Compound	Space group	System	Functional	Remark	Result	experiment
La2 O9 Si1 Ti2	C2/m, no. 12	neutral Siᵢ center, pure-element reservoirs, 28-atom supercell	DFT-PBEsol	-	defect formation energy 2.82 eV	-
C2 Si1 Zr1	R3m, no. 160	Hf(Zr) center, 1 out of 7	DFT-PBEsol	doubtful	substitutional energy -0.22 eV	-
Al4 As3 Ga1 Sb2	Cm, no. 8	-	DFT-r2SCAN	-	lattice parameter a 7.198 Å; b 4.156 Å; unit cell dimension c 17.17 Å	-
As2 K4 Zn1	R3̄m, no. 166	Al(Zn) center, 1 out of 4	DFT-PBEsol	doubtful: the moment doesn't fit the electron count, so bands are partly filled on this k-mesh	computed largest gap near EF 0.438 eV; computed HOMO-LUMO energy gap ΔEHL 0.000 eV	-
Sc3InO6	Pc	-	MACE-MPA-0 (machine-learned potential)	-	speed of sound (shear waves, polycrystal) 4.011 km/s; elastic-constant Debye temperature TD 584.4 K	-
Ni4 Zn1 Zr1	F4̄3m, no. 216	neutral V(Ni) center, supercell of 24 atoms	DFT-PBEsol	-	mean radial shift ⟨Δr⟩ of the defect's first neighbours (negative if inward) -0.059 Å; greatest distance moved by any host atom 0.074 Å	-
breithauptite (nickel antimonide)	P6₃/mmc, no. 194	-	DFT-r2SCAN	-	lattice parameter a 3.926 Å; unit cell dimension c 5.130 Å; D_calc 8.752 g/cc; mean nearest-neighbour (NN) spacing 2.585 Å; shortest interatomic distance 2.565 Å	a = 3.93, c = 5.12 Å (NiAs type), density = 8.23 g/cm³ (hexagonal)
Ba2 La1 O6 Ta1(010) slab	C2/m, no. 12	film thickness 12.1 Å	DFT-PBE	-	computed Eg (direct) 2.812 eV	-
Al5 Ga1 N6	P31m, no. 157	-	DFT (LDA)	-	computed Eg (direct) 3.884 eV	-
WC-type vanadium nitride(112̄0) slab	-	film thickness 6.8 Å	DFT-PBEsol	-	surface energy per unit area 3.68 J/m²	-
TiZr2NbO8	Pmmm	-	MACE-MPA-0 (machine-learned potential)	-	arithmetic mean of the Voigt and Reuss shear moduli 83.72 GPa; E_Hill 221.2 GPa; highest zone-center phonon frequency of the computed cell 742.4 cm^-1; Poisson's ratio (Voigt–Reuss–Hill average) 0.321; speed of sound (longitudinal, polycrystalline) 7.952 km/s; speed of sound (shear waves, polycrystal) 4.084 km/s	-
Mg1 Se2 Zn1	R3m, no. 160	-	PBE0@PBE	-	computed electronic band gap 3.34 eV	-